r²SCAN-D4/SMD//B3LYP-D4 predicts that the reaction HOCl + SiH₂(OH)(AsH₂) → HCl + SiH₂(OH)(OAsH₂) in aqueous solution (undissociated molecules at 1 mol/L in pure water, no explicit solvent) (remark: checked against only a few measurements) has a ΔG_rxn at 25 °C of -293.2 kJ/mol.
DLPNO-CCSD(T)/CBS//B3LYP-D4 plus ωB97M-V/SMD solvation predicts that the reaction H₂O + Si(OH)₃(SiF₃) → SiH(OH)₃ + SiF₃(OH) in aqueous solution (undissociated molecules at 1 mol/L in pure water, no explicit solvent) (remark: checked against only a few measurements) has a ΔG_rxn at 25 °C of -136.4 kJ/mol.
PBE0-D3(BJ)/SMD//B3LYP-D4 gives the reaction NH₂OH + SiH(SiH₃)₂(OSiH₃) → SiH(ONH₂)(SiH₃)(OSiH₃) + SiH₄ in aqueous solution (undissociated molecules at 1 mol/L in pure water, no explicit solvent) (remark: checked against only a few measurements) a ΔG_rxn at 25 °C of -77.2 kJ/mol.
LC-ωPBE-D3(BJ)/SMD//B3LYP-D4 predicts that the reaction HF + Ge(GeH₃)₃(OGeH₃) → GeF(GeH₃)₂(OGeH₃) + GeH₄ in aqueous solution (undissociated molecules at 1 mol/L in pure water, no explicit solvent) (remark: checked against only a few measurements; the continuum hydrates HF too weakly) has a ΔG_rxn at 25 °C of -41.0 kJ/mol.
r²SCAN-D4/SMD//B3LYP-D4 predicts that the reaction HF + Zn(OH)(TeH)(H₂O)₂ → ZnF(OH)(H₂O)₂ + TeH₂ in aqueous solution (undissociated molecules at 1 mol/L in pure water, no explicit solvent) (remark: checked against only a few measurements; the continuum hydrates HF too weakly) has a ΔG_rxn at 25 °C of 16.5 kJ/mol.
PBE0-D3(BJ)/SMD//B3LYP-D4 predicts that the reaction H₂O + Cd(OH)(SeH)(H₂O)₂ → Cd(OH)₂(H₂O)₂ + SeH₂ in aqueous solution (undissociated molecules at 1 mol/L in pure water, no explicit solvent) (remark: checked against only a few measurements) has a ΔG_rxn at 25 °C of 94.0 kJ/mol.
ωB97M-V/C-PCM//B3LYP-D4 gives the aqueous HF + SnF₃(OSi(OH)₃) reaction that gives Si(OH)₄ + SnF₄ (undissociated molecules at 1 mol/L in pure water, no explicit solvent) (remark: checked against only a few measurements) a ΔG_rxn at 25 °C of -2.1 kJ/mol.
DLPNO-CCSD(T)/CBS//B3LYP-D4 plus ωB97M-V/SMD solvation predicts that the reaction NH₂OH + Ge(SiH₃)₄ → Ge(ONH₂)(SiH₃)₃ + SiH₄ in aqueous solution (undissociated molecules at 1 mol/L in pure water, no explicit solvent) (remark: checked against only a few measurements) has a ΔG_rxn at 25 °C of 27.2 kJ/mol.